DFT results

## α-quartz silicon dioxide (P3$_2$21), tin–oxygen complex (Sn$_\text{Si}$–O$_\text{i}$), net charge -2 e
r2SCAN meta-GGA results
Bader partial charge q on one oxygen atom lying 3.7 Å from the defect center: -1.60 e
Bader partial charge q on one silicon atom lying 4.2 Å from the defect center: 3.21 e
Bader partial charge q on one oxygen atom lying 4.6 Å from the defect center: -1.61 e